Simulation summary

With RPBE//rev-vdW-DF2, we obtain for the reaction AlH2* → AlH* + H* on Al-terminated θ-CuAl2(001) (remark: the saddle is mainly another motion than the bond's breaking) an activation barrier from the adsorbed reactant of 0.47 eV. Calculations on a slab model of the orthorhombic Pca21 Hf0.5Zr0.5O2 (111) surface (free-standing, 5 cation layers) (6 H2O adsorbed for every 45 Å² of each face, alternately stacked Hf and Zr planes, polar direction parallel to c) with r2SCAN+rVV10 (remark: not checked against measurements) yield a mean bond length of OH bound to 2 cations (at the polarization's negative face) of 2.14 Å, a mean Bader charge of OH bound to 2 cations (at the polarization's negative face) of -0.69 e, a mean Bader charge of H2O bound to no cations (at the polarization's negative face) of 0.00 e, a mean bond length of H2O bound to 1 cation (at the polarization's negative face) of 2.22 Å and a mean Bader charge of H2O bound to 1 cation (at the polarization's negative face) of 0.01 e. Calculations on the reaction HfCpCl3 → C5H4Cl3Hf* + H* (by C-H scission; HfCpCl3 = trichloro(cyclopentadienyl)hafnium) on bare (0001) face of ruthenium (1.01 nm² surface unit cell) with RPBE//r2SCAN+rVV10 (remark: r2SCAN+rVV10 missed its lab check on barriers; the adsorbed molecule has a nearly broken bond) yield an activation barrier (from the adsorbed state) of 1.15 eV. Calculations on the reaction [C4H9S]* + Hf(NMe2)4 → NMe2* + [C4H9S]Hf(NMe2)3 (Hf(NMe2)4 = tetrakis(dimethylamido)hafnium) at a full inhibitor layer of butanethiol (bound by BuSH → C4H9S* + ½ H2; 5.6 per nm²), less one molecule per cell, on bare (110) face of copper (1.08 nm² surface unit cell) with optB88-vdW//r2SCAN+rVV10 (remark: not checked against measurements; a higher saddle may lie on the way; a surface atom is drawn up, over an unknown barrier; an inhibitor lifts off the surface, over an unknown barrier; from a constrained structure, not a true saddle; the true top may be higher) yield a transition-state energy (relative to the separated reactants) of 1.13 eV and an activation barrier (from the adsorbed state) of 2.16 eV.